When Mg2LaYSc2Pt4 [C222] is calculated with PET-MAD-S 1.6 (machine-learned potential), the modulus of rigidity (Hill average) is 17.51 GPa, the Hill-averaged Young's modulus is 49.41 GPa, the highest zone-center phonon frequency of the computed cell is 342.2 cm^-1, the enthalpy of mixing ΔH_mix from the I-4m2 end members MgLaScPt2 and MgYScPt2 is 1.111 meV/atom, the Voigt-Reuss-Hill Poisson ratio ν_VRH is 0.411 and the longitudinal acoustic velocity (polycrystalline average) is 3.592 km/s.
When Ca2TaN3 [C2/c] is calculated with PET-OMat-S+D3(BJ) (machine-learned potential), the modulus of rigidity (Hill average) is 52.89 GPa, the Hill-averaged Young's modulus is 139.2 GPa, the Voigt-Reuss-Hill Poisson ratio ν_VRH is 0.316, the longitudinal acoustic velocity (polycrystalline average) is 5.963 km/s, the aggregate shear-wave velocity V_S is 3.095 km/s and the θ_D from the mean sound velocity is 416.4 K.
When GeSbF5 [C2/c] is calculated with DFT (PBEsol), the modulus of rigidity (Hill average) is 11.21 GPa, the Hill-averaged Young's modulus is 29.29 GPa, the Voigt-Reuss-Hill Poisson ratio ν_VRH is 0.307, the longitudinal acoustic velocity (polycrystalline average) is 3.295 km/s and the aggregate shear-wave velocity V_S is 1.740 km/s.
We ran MACE-MPA-0 (machine-learned potential) on Hf3MoAl2 [P-3m1] and found that its modulus of rigidity (Hill average) is 69.34 GPa, its Hill-averaged Young's modulus is 181.4 GPa, its second-order elastic constant C11 is 263.2 GPa, its second-order elastic constant C12 is 113.2 GPa, its second-order elastic constant C13 is 94.31 GPa and its second-order elastic constant C33 is 287.0 GPa.
When La2Ga2Te3Se [Pm] is calculated with PET-OMat-S (machine-learned potential), the modulus of rigidity (Hill average) is 30.28 GPa, the Hill-averaged Young's modulus is 75.38 GPa, the highest zone-center phonon frequency of the computed cell is 183.0 cm^-1, the enthalpy of mixing ΔH_mix from the Pmc21 end members LaGaSe2 and LaGaTe2 is 1.916 meV/atom, the Voigt-Reuss-Hill Poisson ratio ν_VRH is 0.245 and the longitudinal acoustic velocity (polycrystalline average) is 3.743 km/s.
When Mg4La2AlInO2 [I4/mmm] is calculated with MACE-MPA-0 (machine-learned potential), the modulus of rigidity (Hill average) is 43.31 GPa, the Hill-averaged Young's modulus is 103.6 GPa, the second-order elastic constant C11 is 127.3 GPa, the second-order elastic constant C12 is -7.31 GPa, the second-order elastic constant C13 is 35.93 GPa and the second-order elastic constant C33 is 140.2 GPa.
We ran MACE-MPA-0 (machine-learned potential) on V3Mo [Cmcm] and found that its modulus of rigidity (Hill average) is 40.30 GPa, its Hill-averaged Young's modulus is 113.7 GPa, its Voigt-Reuss-Hill Poisson ratio ν_VRH is 0.410, its longitudinal acoustic velocity (polycrystalline average) is 5.990 km/s, its aggregate shear-wave velocity V_S is 2.334 km/s and its θ_D from the mean sound velocity is 327.1 K.
We ran SevenNet-0 (machine-learned potential) on Mg6CdO7 [I4/mmm] and found that its modulus of rigidity (Hill average) is 75.91 GPa, its Hill-averaged Young's modulus is 194.7 GPa, its second-order elastic constant C11 is 266.9 GPa, its second-order elastic constant C12 is 87.11 GPa, its second-order elastic constant C13 is 100.1 GPa and its second-order elastic constant C33 is 234.3 GPa.
We ran PET-MAD-S 1.6 (machine-learned potential) on SrP4 [P21/c] and found that its modulus of rigidity (Hill average) is 22.43 GPa, its Hill-averaged Young's modulus is 57.61 GPa, its Voigt-Reuss-Hill Poisson ratio ν_VRH is 0.284, its longitudinal acoustic velocity (polycrystalline average) is 5.202 km/s, its aggregate shear-wave velocity V_S is 2.856 km/s and its θ_D from the mean sound velocity is 321.8 K.
We ran DFT (PBEsol) on MgZr2O5 [Cmcm] and found that its modulus of rigidity (Hill average) is 59.96 GPa, its Hill-averaged Young's modulus is 158.8 GPa, its highest zone-center phonon frequency of the computed cell is 715.4 cm^-1, its Voigt-Reuss-Hill Poisson ratio ν_VRH is 0.324, its longitudinal acoustic velocity (polycrystalline average) is 7.198 km/s and its aggregate shear-wave velocity V_S is 3.670 km/s.
We ran SevenNet-l3i5 (machine-learned potential) on InGa2AlSb4 [P-42m] and found that its modulus of rigidity (Hill average) is 16.65 GPa, its Hill-averaged Young's modulus is 43.05 GPa, its second-order elastic constant C11 is 50.76 GPa, its second-order elastic constant C12 is 25.86 GPa, its second-order elastic constant C13 is 26.76 GPa and its second-order elastic constant C33 is 51.58 GPa.
We ran DFT-LDA on Pb3SnTe4 [C2/m] and found that its modulus of rigidity (Hill average) is 32.14 GPa, its Hill-averaged Young's modulus is 79.09 GPa, its Voigt-Reuss-Hill Poisson ratio ν_VRH is 0.230, its longitudinal acoustic velocity (polycrystalline average) is 3.346 km/s and its aggregate shear-wave velocity V_S is 1.981 km/s.
We ran SevenNet-l3i5 (machine-learned potential) on Cs2H6GeO6 [R-3] (remark: doubtful: it relaxed to a cell whose proportions differ from the given one's by over 8%) and found that its modulus of rigidity (Hill average) is 5.27 GPa, its Hill-averaged Young's modulus is 14.14 GPa, its second-order elastic constant C11 is 34.58 GPa, its second-order elastic constant C12 is 16.60 GPa, its second-order elastic constant C13 is 12.08 GPa and its second-order elastic constant C33 is 11.57 GPa.
When Cs2AlF5 [P4/mmm] is calculated with PET-MAD-S 1.6 (machine-learned potential), the modulus of rigidity (Hill average) is 17.41 GPa, the Hill-averaged Young's modulus is 44.15 GPa, the second-order elastic constant C11 is 55.30 GPa, the second-order elastic constant C12 is 6.82 GPa, the second-order elastic constant C13 is 22.90 GPa and the second-order elastic constant C33 is 84.45 GPa.
When HgZn5Se6 [P3m1] is calculated with PET-MAD-S 1.6+D3(BJ) (machine-learned potential), the modulus of rigidity (Hill average) is 24.94 GPa, the Hill-averaged Young's modulus is 65.72 GPa, the second-order elastic constant C11 is 92.42 GPa, the second-order elastic constant C12 is 44.22 GPa, the second-order elastic constant C13 is 38.61 GPa and the second-order elastic constant C33 is 113.9 GPa.
We ran PET-MAD-S 1.6 (machine-learned potential) on La2ZnIn [Pmm2] and found that its modulus of rigidity (Hill average) is 13.92 GPa, its Hill-averaged Young's modulus is 37.42 GPa, its Voigt-Reuss-Hill Poisson ratio ν_VRH is 0.345, its longitudinal acoustic velocity (polycrystalline average) is 2.940 km/s, its aggregate shear-wave velocity V_S is 1.432 km/s and its θ_D from the mean sound velocity is 157.7 K.